DFT results

## TiTaNi2Si4 [Pmm2]
r2SCAN results
θ$_{D}$^el: 465.2 K

## Mg$_{2}$Cd$_{2}$ZnS$_{5}$ [#8]
PBEsol results
θ$_{D}$^el: 277.0 K

## CrMnIrSi [F-43m]
PBEsol results
remark: doubtful
θ$_{D}$^el: 447.7 K

## Y$_{2}$Pd$_{5}$PtSi [#8]
PET-MAD-S 1.6 (machine-learned potential) results
θ$_{D}$^el: 272.3 K